First-principles data

| crystal | symmetry | case | theory | remark | result |
|---|---|---|---|---|---|
| SrHfO3 | Cmcm, orthorhombic | +3% biaxial strain parallel to (010) | GGA-PBEsol | - | E_strain 22.01 meV atom⁻¹; average in-plane stress (σxx + σyy)/2 (tensile > 0) 8.671 GPa |
| MgAg2SiSe4 | I-42m, tetragonal | uniaxial [001] strain of -3% | GGA-PBEsol | - | E_strain 1.948 meV atom⁻¹; stress along the uniaxial loading direction (positive for tension) -0.821 GPa |
| Na2CdSnS4 | I-4, tetragonal | +3.38% [110]/[001] shear strain | OFR2 | doubtful: the cell may not be fully relaxed | E_strain 1.428 meV atom⁻¹ |
| AgPbSeF | P4/nmm, tetragonal | -0.5% biaxial strain parallel to (001) | r²SCAN | - | E_strain 0.274 meV atom⁻¹; average in-plane stress (σxx + σyy)/2 (tensile > 0) -0.438 GPa |
| Bi3S3O2 | I4/mmm, tetragonal | uniaxial [100] strain of -3% | rVV10 | - | E_strain 5.591 meV atom⁻¹; stress along the uniaxial loading direction (positive for tension) -2.760 GPa |
| ZrS2 | R-3m, rhombohedral | +1.5% biaxial strain parallel to (0001) | vdW-DF2 | - | E_strain 4.856 meV atom⁻¹; average in-plane stress (σxx + σyy)/2 (tensile > 0) 2.017 GPa |
| BiSbSeTe2 | P2/m, monoclinic | uniaxial [010] strain of -1.5% | LDA | - | E_strain 1.287 meV atom⁻¹; stress along the uniaxial loading direction (positive for tension) -0.912 GPa |
| Al2ZrO5 | Cmcm, orthorhombic | -0.5% biaxial strain parallel to (001) | GGA-PBEsol | - | E_strain 0.534 meV atom⁻¹; average in-plane stress (σxx + σyy)/2 (tensile > 0) -1.543 GPa |
| NiAs-type TiS | - | +3% [11-20]/[1-100] shear strain | PET-OMat-S (machine-learned potential) | - | E_strain 3.225 meV atom⁻¹; shear stress 2.357 GPa |
| Ni2B | I4/mcm, tetragonal | -2% biaxial strain parallel to (001) | PET-MAD-S 1.6 (machine-learned potential) | - | E_strain 9.141 meV atom⁻¹; average in-plane stress (σxx + σyy)/2 (tensile > 0) -8.833 GPa |
| beta-As2Te3 | - | (0001) biaxial strain, ε∥ = +1.6%, ε⊥ = 0 | BEEF-vdW | - | E_strain 4.318 meV atom⁻¹; average in-plane stress (σxx + σyy)/2 (tensile > 0) 1.415 GPa |
| LiScPtSn | F-43m, cubic | +2% biaxial strain parallel to (001) | r²SCAN | - | E_strain 6.047 meV atom⁻¹; average in-plane stress (σxx + σyy)/2 (tensile > 0) 2.937 GPa |
| MgMoN2 | P63/mmc | +4.5% shear strain between [0001] and [11-20] | GGA-PBEsol | - | E_strain 10.84 meV atom⁻¹; shear stress 8.047 GPa |
| RbCaSbI6 | P312 | +0.75% biaxial strain in the (0001) plane | SG4 | - | E_strain 0.241 meV atom⁻¹; average in-plane stress (σxx + σyy)/2 (tensile > 0) 0.107 GPa |
| InGa5Sb6 | P3m1, trigonal | (10-10) biaxial strain, ε∥ = -3%, ε⊥ = 0 | PET-OMat-S (machine-learned potential) | - | E_strain 19.20 meV atom⁻¹; average in-plane stress (σxx + σyy)/2 (tensile > 0) -3.531 GPa |
| ZrAuZn4 | P6/mmm, hexagonal | -0.8% biaxial strain parallel to (11-20) | PET-MAD-S 1.6 (machine-learned potential) | - | E_strain 1.323 meV atom⁻¹; average in-plane stress (σxx + σyy)/2 (tensile > 0) -1.664 GPa |
| In2AlBN4 | I-4 | -1% uniaxial strain along [110] | PBEsol+D3(BJ) | - | E_strain 1.031 meV atom⁻¹; stress along the uniaxial loading direction (positive for tension) -2.567 GPa |
| ordered Hf0.5Zr0.5O2 | Pc, monoclinic | +1% biaxial strain parallel to (001) | r²SCAN | - | E_strain 3.173 meV atom⁻¹; average in-plane stress (σxx + σyy)/2 (tensile > 0) 4.497 GPa |
| SnGeO4 | Cmmm | +3% biaxial strain in the (001) plane, other dimensions held | GGA-PBEsol | - | E_strain 22.81 meV atom⁻¹; average in-plane stress (σxx + σyy)/2 (tensile > 0) 10.58 GPa |
| ordered Mg0.4Zn0.6S0.8Te0.2 | R3m, rhombohedral | -1.5% biaxial strain parallel to (0001) | GGA-PBEsol | - | E_strain 3.743 meV atom⁻¹; average in-plane stress (σxx + σyy)/2 (tensile > 0) -1.825 GPa |
| ordered PbSe0.8Te0.2 | R-3m, rhombohedral | -2% biaxial strain parallel to (0001) | GFN1-xTB (tight binding) | - | E_strain 5.734 meV atom⁻¹; average in-plane stress (σxx + σyy)/2 (tensile > 0) -1.696 GPa |
| Sr2TeI2 | P-3m1, trigonal | -1% biaxial strain parallel to (0001) | r²SCAN+rVV10 | - | E_strain 1.057 meV atom⁻¹; average in-plane stress (σxx + σyy)/2 (tensile > 0) -0.379 GPa |
| Al4CO4 | Cmc21 | +1% biaxial strain in the (001) plane | r²SCAN | - | E_strain 1.977 meV atom⁻¹; average in-plane stress (σxx + σyy)/2 (tensile > 0) 2.542 GPa |
| 6H-SiC | - | +1% biaxial strain parallel to (10-10) | PET-MAD-S 1.6 (machine-learned potential) | - | E_strain 3.208 meV atom⁻¹; average in-plane stress (σxx + σyy)/2 (tensile > 0) 4.900 GPa |
| scheelite-type YVO4 | I41/a | -3% biaxial strain in the (100) plane, other dimensions held | rev-vdW-DF2 | - | E_strain 24.09 meV atom⁻¹; average in-plane stress (σxx + σyy)/2 (tensile > 0) -11.63 GPa |
| ordered Sn0.5Ge3.5C | I-4m2, tetragonal | (100) biaxial strain, ε∥ = +2%, ε⊥ = 0 | GGA-PBEsol | - | E_strain 9.301 meV atom⁻¹; average in-plane stress (σxx + σyy)/2 (tensile > 0) 3.660 GPa |
| HgSe | P3_221, trigonal | uniaxial [1-100] strain of -0.75% | GGA-PBEsol | - | E_strain 0.136 meV atom⁻¹; stress along the uniaxial loading direction (positive for tension) -0.244 GPa |
| CdZn2SeTe2 | P2, monoclinic | uniaxial [010] strain of -1.2% | r²SCAN | - | E_strain 0.781 meV atom⁻¹; stress along the uniaxial loading direction (positive for tension) -0.802 GPa |
| Ge | P43212 | +3% biaxial strain in the (001) plane, other dimensions held | r²SCAN | - | E_strain 20.32 meV atom⁻¹; average in-plane stress (σxx + σyy)/2 (tensile > 0) 4.817 GPa |
| chalcopyrite ZnGeAs2 | I-42d, tetragonal | (110) biaxial strain, ε∥ = +3.6%, ε⊥ = 0 | LDA | - | E_strain 28.61 meV atom⁻¹; average in-plane stress (σxx + σyy)/2 (tensile > 0) 5.470 GPa |
| ordered SrGaAlTe0.5S3.5 | Cm, monoclinic | uniaxial [100] strain of -1.2% | r²SCAN | - | E_strain 0.566 meV atom⁻¹; stress along the uniaxial loading direction (positive for tension) -0.612 GPa |
| CsNa2BiBr6 | R3, rhombohedral | -1.2% biaxial strain parallel to (0001) | r²SCAN | - | E_strain 0.855 meV atom⁻¹; average in-plane stress (σxx + σyy)/2 (tensile > 0) -0.328 GPa |